First-principles data

compound  space group  system  method  remark  result
ferroelectric LiNbO$_3$  R3c, no. 161  cerium atom occupying a lithium lattice site  HSE  this charge state isn't settled  distance from the Ce atom to its nearest neighbour, O (charge +4) 2.12 Å; displacement of the Ce atom from the lattice site (charge +4) 0.45 Å; distance from the Ce atom to its nearest neighbour, O (charge +3) 2.14 Å; displacement of the Ce atom from the lattice site (charge +3) 0.42 Å; distance from the Ce atom to its nearest neighbour, O (charge +2) 2.24 Å; displacement of the Ce atom from the lattice site (charge +2) 0.52 Å
ZrO$_2$  Pca2$_1$, no. 29  cerium atom occupying a zirconium lattice site  r²SCAN  -  distance from the Ce atom to its nearest neighbour, O (charge +2) 2.11 Å; displacement of the Ce atom from the lattice site (charge +2) 0.16 Å; distance from the Ce atom to its nearest neighbour, O (charge -1) 2.21 Å; displacement of the Ce atom from the lattice site (charge -1) 0.11 Å